Computed values

Q: What does r2SCAN+rVV10 give for AlCoGa3RuSc3 [P-6] (remark: doubtful: it includes the strain energy of another functional's geometry)?
A: The energy of mixing from Sc3RuCoGa4 and Sc3RuCoAl4 in the P-6 structure is 33.85 meV/atom.